Calculated properties

crystal & symmetry & theory & result \\
\hline
Sn$_2$MgCaSe$_4$ & P2/m & r2SCAN+rVV10 & density of states effective mass for electrons 0.31 m₀; effective density of states in the conduction band at room temperature 4.3e+18 per cm³; ΔE to next CB 0.92 eV; hole effective mass m$_h$* 0.28 m₀; m$_{dh}$* 0.27 m₀; valence band effective density of states N$_v$ at room temperature 3.5e+18 per cm³ \\
LaSrCsBr$_6$ & P-31c & r2SCAN+rVV10 & density of states effective mass for electrons 40 m₀; effective density of states in the conduction band at room temperature 6.5e+21 per cm³; ΔE to next CB 0.00 eV; hole effective mass m$_h$* 6.0 m₀; m$_{dh}$* 13 m₀; valence band effective density of states N$_v$ at room temperature 1.1e+21 per cm³ \\
PbBa$_4$Br$_{10}$ & Immm & r2SCAN+rVV10 & density of states effective mass for electrons 2.1 m₀; effective density of states in the conduction band at room temperature 7.4e+19 per cm³; ΔE to next CB 0.48 eV; hole effective mass m$_h$* 1.3 m₀; m$_{dh}$* 3.9 m₀; valence band effective density of states N$_v$ at room temperature 1.9e+20 per cm³ \\
Au$_2$CaF$_8$ & P4/mcc & r2SCAN meta-GGA & density of states effective mass for electrons 2.4 m₀; effective density of states in the conduction band at room temperature 9.4e+19 per cm³; ΔE to next CB 0.06 eV; hole effective mass m$_h$* 3.8 m₀; m$_{dh}$* 6.4 m₀; valence band effective density of states N$_v$ at room temperature 4e+20 per cm³ \\
TaSr$_2$O$_3$N & Cmcm & r2SCAN meta-GGA & density of states effective mass for electrons 1.2 m₀; effective density of states in the conduction band at room temperature 3.2e+19 per cm³; ΔE to next CB 1.11 eV; hole effective mass m$_h$* 0.53 m₀; m$_{dh}$* 1.8 m₀; valence band effective density of states N$_v$ at room temperature 6.2e+19 per cm³ \\
ZnCa$_2$AsP & Cmc2$_1$ & r2SCAN meta-GGA & density of states effective mass for electrons 0.55 m₀; effective density of states in the conduction band at room temperature 1e+19 per cm³; ΔE to next CB 0.79 eV; hole effective mass m$_h$* 0.51 m₀; m$_{dh}$* 0.66 m₀; valence band effective density of states N$_v$ at room temperature 1.4e+19 per cm³ \\
In$_3$LaSe$_6$ & P2$_1$/m & r2SCAN+rVV10 & density of states effective mass for electrons 0.13 m₀; effective density of states in the conduction band at room temperature 1.2e+18 per cm³; ΔE to next CB 0.48 eV; hole effective mass m$_h$* 1.1 m₀; m$_{dh}$* 2.3 m₀; valence band effective density of states N$_v$ at room temperature 8.7e+19 per cm³ \\
CoCaP$_2$O$_7$ & P2$_1$/c & r2SCAN+U & density of states effective mass for electrons 27 m₀; effective density of states in the conduction band at room temperature 3.6e+21 per cm³; energy separation to the next conduction band of the same spin 0.00 eV; hole effective mass m$_h$* 29 m₀; m$_{dh}$* 16 m₀; valence band effective density of states N$_v$ at room temperature 1.7e+21 per cm³ \\